DFT results

InGaZnO4 (R3m) with Re on 11.1% of the Zn sites (1.4×10²¹ cm⁻³), crystal with Ga and Zn in separate layers, periodic array of neutral dopants, at the undoped r2SCAN lattice, site symmetry 1, no spin-orbit coupling by TASK on r2SCAN geometries (remark: not checked against measurements; another form is close in energy, and other methods may prefer it) → band centre of the majority-spin Re d states in the conduction band above the VBM 5.20 eV, bottom of the majority-spin rhenium d band within the conduction band above the valence-band edge 5.06 eV, top of the spin-majority Re d-derived band in the CB, measured from the VBM 5.35 eV, occupancy of the majority-spin Re d-like state in the CB 0.0 %, fraction on Re of the Re d level in the majority-spin conduction band 49 %